At the DFT (PBEsol) level, MoWO3 (space group R3c) shows a volume of 10.4 Å³ per atom.
According to DFT (PBEsol), Ru2NiGa (space group P4/mmm) has a bulk modulus of 256 GPa.
At the DFT (PBEsol) level, tetragonal In₂BaO₄ (space group I4₁/amd, #141) shows a lowest optical phonon at the zone centre (negative if imaginary) of 95.52 cm⁻¹, a mean electronic relative permittivity of 4.430, a long-wavelength refractive index (mean over directions) of 2.105 and a birefringence (extraordinary less ordinary index) of 0.000.
According to PET-OMat-S (machine-learned potential), orthorhombic B₅N₄P (space group Imm2, #44) has a shear modulus (Hill average) of 279.2 GPa, a Young's modulus (Hill average) of 635.1 GPa, a Poisson's ratio (Hill average) of 0.137, a Vickers hardness (empirical estimate) of 42.17 GPa, a longitudinal speed of sound in a polycrystal of 14.04 km/s and a transverse speed of sound in a polycrystal of 9.103 km/s.
At the r2SCAN meta-GGA level, InGaPBi (space group P2221) shows a volume of 28.5 Å³ per atom.
According to DFT (PBEsol), tetragonal Cd₃Mg (space group I4/mmm, #139) (using the MgAg₃ cell parameters) has a resistivity times mean free path, ρλ (in the basal plane) of 8.408 10⁻¹⁶ Ω m² and a resistivity times mean free path, ρλ (along c) of 8.595 10⁻¹⁶ Ω m².
According to r2SCAN meta-GGA, moganite (SiO2) (space group C2/c) (-1.5% biaxial strain in the (100) plane) has a static dielectric constant of 4.5. When unstrained SiO2 (amorphous, silica glass) is measured, the static permittivity is 3.8 (298 K).
According to PBEsol+SOC, tetragonal Zn₄KP₂As (space group P4/mmm, #123) (using the RbZn₄P₂As cell parameters) has a lowest optical phonon at the zone centre (negative if imaginary) of -45.41 cm⁻¹.
At the HSE06 hybrid DFT level, orthorhombic GaZnCuTi (space group Pmmm, #47) shows a density of states within about 0.2 eV of the Fermi level of 0.531 states/eV per atom and a mean Fermi velocity of 4.655 10⁵ m/s.
According to PET-OMat-S (machine-learned potential), Ga2AlSb2As (space group Imm2) has a bulk modulus of 50 GPa.
According to optB86b-vdW, orthorhombic Ga₅InBa₄Si₂ (space group Imm2, #44) has a density of states within about 0.4 eV of the Fermi level of 0.560 states/eV per atom.
At the HSE06+BSE level, rhombohedral Sn₂ZnCdO₆ (space group R3, #146) shows a refractive index at 589 nm with excitons of 2.112.